cadmium mercury sulfide (CdHgS2) (#156) by DFT-PBEsol → lattice constant a 4.145 Å, lattice constant c 13.52 Å, density 6.229 g/cm³, mean distance to the nearest neighbour 2.534 Å
nickel palladium rhodium sulfide (NiPdRh4S8) (#216) by DFT-PBE → lattice constant a 9.846 Å, density 5.798 g/cm³, mean distance to the nearest neighbour 2.304 Å, shortest distance from Rh to its first shell of neighbours 2.366 Å, longest distance from Rh to its first shell of neighbours 2.395 Å